kesterite Ag2ZnSiS4, +1.6% uniaxial deformation along [110] by HSE (remark: without LO-TO splitting) → top optical phonon 504 cm-1
SrZnO2 (Pnma), pressurized to 8 GPa by HSE (remark: without LO-TO splitting) → top optical phonon 674 cm-1
BiTaO4 (I41/a) by WC (remark: without LO-TO splitting) → top optical phonon 794 cm-1
BeCd3S4 (P-43m), +1% biaxial strain in (001), no Poisson relaxation by r²SCAN (remark: without LO-TO splitting) → top optical phonon 436 cm-1
InGa3As3N (Pm), +1.2% uniaxial deformation along [001] by GGA-PBEsol (remark: without LO-TO splitting) → top optical phonon 550 cm-1
LaY2NC2 (P-3m1) by r²SCAN (remark: without LO-TO splitting) → top optical phonon 473 cm-1
Sn4ZnTe5 (I4) by PET-OMat-S (machine-learned potential) (remark: without LO-TO splitting) → top optical phonon 139 cm-1
ZrTe (P4/nmm), +2.4% biaxial strain in (001), no Poisson relaxation by r2SCAN+D3(BJ) (remark: without LO-TO splitting) → top optical phonon 196 cm-1
CaMg2Bi2 (P-3m1), +1.5% biaxial strain parallel to (0001) by GGA-PBEsol (remark: without LO-TO splitting) → top optical phonon 229 cm-1
Lu2Ga2P2SbAs (P2), keeping the In2Ga2P2SbAs lattice by PET-OMAD-S (machine-learned potential) (remark: without LO-TO splitting) → top optical phonon 341 cm-1
Al3NPAs (P3m1), -1% uniaxial deformation along [1-100] by PET-OMAD-S (machine-learned potential) (remark: without LO-TO splitting) → top optical phonon 673 cm-1
TaW3CN3 (P3m1) by SevenNet-0 (machine-learned potential) (remark: without LO-TO splitting) → top optical phonon 870 cm-1